Simulation summary

| Formula | Space group | Method | Result | measured |
|---|---|---|---|---|
| double perovskite TaScBa<sub>2</sub>O<sub>6</sub> | - | r2SCAN meta-GGA | density ρ 7.09 g/cc; energy relative to competing phases -104 meV/atom; atomization energy per atom 6.79 eV/atom | - |
| MgCs<sub>6</sub>Si<sub>8</sub> | Pa-3 | r2SCAN meta-GGA | density ρ 2.79 g/cc; energy relative to competing phases 14 meV/atom; atomization energy per atom 3.02 eV/atom | - |
| ZnSb2Te4 | Fd-3m | r2SCAN meta-GGA | density ρ 5.82 g/cc; energy relative to competing phases 93 meV/atom; atomization energy per atom 2.39 eV/atom; density of states at the Fermi level 0.03 per eV per atom | - |
| Mg<sub>2</sub>Li<sub>5</sub>P<sub>3</sub> | P-3m1 | LAK | density ρ 1.83 g/cc | - |
| Ba<sub>2</sub>O<sub>2</sub>F<sub>2</sub> | I4<sub>1</sub>md | r2SCAN meta-GGA | density ρ 5.21 g/cc; atomization energy per atom 4.91 eV/atom | - |
| MoGdN<sub>2</sub>S | Cmcm | DFT (PBE) | density ρ 7.05 g/cc; energy relative to competing phases -6 meV/atom; atomization energy per atom 5.83 eV/atom; density of states at the Fermi level 0.21 per eV per atom | - |
| LiMnAs | P4/nmm | DFT (PBE) | density ρ 4.32 g/cc; atomization energy per atom 3.27 eV/atom | density = 4.02 g/cm³ (LiMnP type, measured density) |
| SiHS | Fdd2 | r2SCAN meta-GGA | density ρ 1.75 g/cc; energy relative to competing phases 36 meV/atom; atomization energy per atom 3.68 eV/atom | - |
| sulvanite-type copper tantalum selenide | P-43m | r2SCAN meta-GGA | density ρ 6.27 g/cc; energy relative to competing phases -90 meV/atom; atomization energy per atom 4.32 eV/atom | - |
| ZnPd | P2<sub>1</sub>3 | DFT (PBE) | density ρ 9.58 g/cc; atomization energy per atom 2.88 eV/atom; density of states at the Fermi level 0.44 per eV per atom | - |
| TaMnSb | F-43m | r2SCAN meta-GGA | density ρ 10.79 g/cc; energy relative to competing phases 156 meV/atom; atomization energy per atom 4.62 eV/atom; density of states at the Fermi level 0.31 per eV per atom | - |
| MnVP<sub>4</sub> | Cm | r2SCAN meta-GGA | density ρ 4.82 g/cc; energy relative to competing phases 89 meV/atom; atomization energy per atom 4.05 eV/atom; density of states at the Fermi level 0.07 per eV per atom | - |